{"compound": "BaCu6SeTe6", "space_group": "No. 3", "method": "r2SCAN", "electronic DOS at the Fermi energy [per eV per atom]": 0.027}
{"compound": "HfNiSi2Ta", "space_group": "No. 12", "method": "r2SCAN", "magnitude of CQ(Ta) [MHz]": 949, "highest Ta NQR frequency [MHz]": 190, "principal component of the electric field gradient at the nickel site [×10²¹ V/m²]": 2.35, "quadrupole asymmetry parameter for nickel": 0.10, "magnitude of CQ(Ni) [MHz]": 9.19, "highest Ni NQR frequency [MHz]": 4.60}